* W/o-Hf0.5Zr0.5O2/W stack in short circuit ((001)-oriented Pca2_1 film, (110)-oriented metal), 8 cation planes thick, ordered alloy, bcc W strained to fit the film, abrupt single-domain model, polarization counted from cubic fluorite, with Zr in place of all the outermost cations at its top interface, polarized toward the top interface: r2SCAN+rVV10 (remark: not checked against measurements) out-of-plane polarization in the film's middle as a share of the bulk's 108 %
* Ni substituting for Si at the coherent interface of C54 TiSi2(001) with O-terminated α-quartz SiO2(0001), one solute atom per 0.59 nm², matched at 1:1 surface cells, rotated by 0.1°, SiO2 strained by -2.9% and -3.4%, with a the shortest axis and c the longest: RPBE (remark: not checked against measurements; an idealized interface, with no sites tried inside the SiO2) segregation energy from a substitutional site in bulk TiSi2 (negative if bound) (most stable site) -1.43 eV
* alpha-alumina (R-3c, #167), iron interstitial (Fe_i), total magnetization (μB): 2 for q = +4, 1 for q = +3: r²SCAN (remark: an unsure charge correction; one charge would lose its carrier to a band; such energies were too low in their lab check) vertical emission energy if radiative (electron capture at charge +4) 6.39 eV, vertical photoionization energy (hole release from charge +4) 0.76 eV
* H-terminated Ge(111) (one H per surface Ge atom), ordered monolayer of the alkene C12H7F17 (Ge-H* + R-CH=CH2 → Ge-CH2CH2R*, R = 1H,1H,2H,2H-perfluorodecyl), 2.41 × 10¹⁴ molecules/cm², 1 per cell: rev-vdW-DF2 (remark: this kind of calculation missed its lab check; such changes were mostly too negative) change in work function on coating (the step in the vacuum level, with no band bending) -0.06 eV
* reaction Hf(CpH)Cl2* → HfCl2* + CpH* on Hf/N-terminated HfN(100): rev-vdW-DF2 (remark: this method puts whole depositions too far uphill) reaction energy (each species adsorbed separately) 0.56 eV
* diamond(100)-(2×1), with one H on each dimer atom, after replacing 11.9 H per nm² by F, removal of one surface atom as CF(g), A = 1.01 nm² per surface cell: RPBE//r2SCAN+rVV10 (remark: not checked against measurements; an upper bound) removal energy (at the easiest site found, with any ligands taken from the surface) 7.68 eV
* gallium nitride (GaN), silicon–manganese defect pair (Si_Ga–Mn_Ga), charge 0, spin 5/2, about Cs symmetry, nucleus: Mn with 4 N at 2.07 to 2.13 Å, part of the defect and with the most spin: PBEsol on HSE06 geometries net spin on the atom (in its Voronoi cell) 4.357 electrons
* (101) surface of α-cristobalite SiO2 with 4.9 Q³ silanols per nm², reaction O-AlMeCl* + N2H4 → O-AlCl(NHNH2)* + CH4 (co-reactant's ligand exchange; following O-H* + AlMe2Cl → O-AlMeCl* + CH4; the grafted Al is bonded to one O and one OH of the surface), lateral cell size 1.63 nm²: transition-state theory on HSE06-D3(BJ)//r2SCAN+rVV10 with a CCSD(T) cluster correction (remark: r2SCAN+rVV10 missed its lab check on barriers; a lower path may exist) log10 of the rate of crossing the barrier in s⁻¹ (from the gas at 1 Torr, per free site, 300 °C) -1.1, log10 of the rate of crossing the barrier in s⁻¹ (from the gas at 1 Torr, per free site, 400 °C) -0.8, log10 of the rate constant of crossing the barrier in s⁻¹ (from the adsorbed state, 100 °C) -7.2, log10 of the rate constant of crossing the barrier in s⁻¹ (from the adsorbed state, 200 °C) -3.2, log10 of the rate constant of crossing the barrier in s⁻¹ (from the adsorbed state, 300 °C) -0.6, log10 of the rate constant of crossing the barrier in s⁻¹ (from the adsorbed state, 400 °C) 1.2
* one fluorine atom on suspended defect-free graphene, at the maximum of the minimum-energy path through the sheet: r2SCAN+rVV10 (remark: bonds of the sheet break open) distance from the sheet's mid-plane 0.26 Å, Bader charge of F -0.70 e, magnetic moment in the PAW sphere of F 0.00 μB, shortest distance from the guest F to the sheet's C 1.38 Å, largest displacement of an atom of the sheet 1.32 Å, deformation energy of the sheet 9.07 eV
* Zn_Hf point defect close to the interface of amorphous HfO2 on amorphous InGa3Zn2O8, 2.5 Å deep in the a-HfO2 layer measured from interface 2, bonded to 6 O: HSE (remark: one site in one model) net spin moment (charge state +3) 1 μB, length of the Zn atom's shortest bond, to O (charge state +3) 1.936 Å, intrinsic atomic orbital (IAO) charge of the Zn atom (charge state +3) 1.52 e, largest Hirshfeld spin of one atom, on O (charge state +3) 0.41 μB
* Al2O3 on InGaZn4O7 (both amorphous), O atom (bonded to 1 C at 1.24 Å and 1 In at 2.28 Å with an angle of 128°; bonded to the added C; 1.5 Å into the amorphous InGaZn4O7 from the interface) at C on O's site with added H (charge +7; 2.8 Å into the amorphous InGaZn4O7 from the interface) in a stack: PBEsol ΔSCF on HSE06 geometries (remark: atoms' shifts narrowly missed their lab check; one small model of the interface; includes a wider rearrangement of the stack; an unsure alignment; atoms move off their sites) core-level O 1s binding-energy shift (relative to the same atom without the defect) 2.12 eV, initial-state part of the O 1s shift (relative to the same atom without the defect) 2.07 eV, final-state (screening) part of the O 1s shift (relative to the same atom without the defect) 0.05 eV
* substrate-free ZrO2 film 8 cation layers thick, cut parallel to the (210) plane of the antipolar Pbca crystal, indexed in a 10.1 × 5.3 × 5.1 Å basis, double-sided H2O adsorption, 6 per side per 74 Å² cell: r2SCAN+rVV10 (remark: not checked against measurements) effective coordination number in cation layer 1 (counted from the surface, mean of both faces) 6.8, effective coordination number in cation layer 2 (counted from the surface, mean of both faces) 6.8, effective coordination number in cation layer 3 (counted from the surface, mean of both faces) 6.8, effective coordination number in cation layer 4 (counted from the surface, mean of both faces) 6.8